Simulation summary

1. Ba2AgP [R-3m]: PET-OMat-S+D3(BJ) (machine-learned potential) (remark: without LO-TO splitting) maximum zone-center phonon frequency (no LO-TO splitting) 194 cm^-1
2. At1 Ba2 Cs1 O6 [R-3, rhombohedral], fixed RbBa<sub>2</sub>O<sub>6</sub>At cell: r2SCAN static ε<sub>r</sub> 12.0
3. Br6 Cd1 Rh1 Tl1 [P312, trigonal]: HSE06 (remark: without LO-TO splitting) maximum zone-center phonon frequency (no LO-TO splitting) 248 cm^-1
4. In4N3Sb [P3m1], on the lattice of In4N3As: r2SCAN (remark: without LO-TO splitting) maximum zone-center phonon frequency (no LO-TO splitting) 541 cm^-1
5. Cs3SO4Br [P-43m]: LDA wavenumber of the lowest-lying optical phonon at the Brillouin zone centre (negative if imaginary) -43.91 cm^-1
6. Cu1 Ge1 Zr1 [P6<sub>3</sub>/mmc, hexagonal]: HSE06 (remark: without LO-TO splitting) maximum zone-center phonon frequency (no LO-TO splitting) 265 cm^-1
7. Sr2CuZn [R3m]: PET-OMat-S (machine-learned potential) bulk elastic modulus 19 GPa
8. Cs2Cd2SSe2 [C2/m], -2% biaxial strain in the (100) plane: HSE06 calculated band gap 2.33 eV